Simulation summary

When water attack on the SiN_x model cluster Si(NH2)2F-NHSiH3 in the aqueous phase with rupture of the Si–N bond (in neat water with 4 additional explicit waters, associative route) is calculated with ωB97M-V/SMD//B3LYP-D4 (remark: this method missed its lab check), the relative Gibbs energy of intermediate 4 (adduct, 25 °C, separated reactants taken as zero) is 30.9 kJ/mol, the Gibbs free energy of the fifth intermediate (adduct) relative to the separated reactants at 25 °C is 12.8 kJ/mol, the Gibbs free energy of TS6 (Si-N bond cleavage) relative to the separated reactants at 25 °C is 22.3 kJ/mol and the Gibbs free energy of the product complex relative to the separated reactants at 25 °C is -66.2 kJ/mol.